Calculated properties

Q: What does r²SCAN+rVV10 give for the band of the scissor of SiH2 bonded to Si (mixed with the scissor of SiH2 bonded to Ge and Si; one mode per cell) at the reacting site after the step Si2H6(g) → Si2H5* + H* (at the two atoms of one dimer (bare Si and bare Ge)) on adsorbate-free Si(001)-(2x1) (cell covering 2.4 square nanometres) (remark: not checked against measurements; this method's intensities are noisy on Si and Ge, and weak ones by twofold or more; the product may have lower forms)?
A: The surface-normal component of the infrared intensity per cell is 0.1 km/mol.

Task: estimate the DFT-PBEsol result for the band of the antisymmetric Mo-Cl stretch of Cl bonded to Mo (the higher in wavenumber of 2 such; one mode per cell) at the reacting site before the step O-MoCl4* + H2O + H2O → O-MoCl3(OH)* + HCl + H2O (earlier: MoCl5 binds at O-H and loses Cl as HCl) on alpha-cristobalite SiO2 (101) surface carrying 4.9 × 10¹⁴ single silanols/cm² (cell covering 1.6 square nanometres) (remark: not checked against measurements).
Answer: surface-normal component of the infrared intensity per cell 0.2 km/mol